Computed values

Crystal; Space group; Case; Functional; Remark; Result
AuSbO₄; C2/c; -; DFT-PBEsol; doubtful; hole effective mass (harmonic mean over directions) 4.048 m₀
Mg₂Zr₂Al; I4/mmm; -; HSE12; -; calculated E_gap 0.00 eV
Ba₄As₂HBr; R3̄m; +1.5% (0001) biaxial strain; r2SCAN+D4; -; "strain energy 2.058 meV per atom; average in-plane stress (tensile positive) 0.603 GPa"
Cs2SnBr4I2; I4/mmm; -; DFT-r2SCAN; -; ΔHf -1.45 eV per atom